compound; space group; system; observed; method; result
defect chalcopyrite HgGa2S4; -; under uniaxial strain of +2% in the [001] direction, other dimensions fixed; unstrained HgGa2S4 (I-4): smallest direct gap = 2.85 eV (single crystal, 300 K, approximate, onset of direct transitions, Schottky barrier photosensitivity spectrum); HSE06@PBE; theoretical minimum direct band gap 2.640 eV
orthorhombic VTe; Cmcm; -; -; rVV10; net spin moment 0.00 μ_B/atom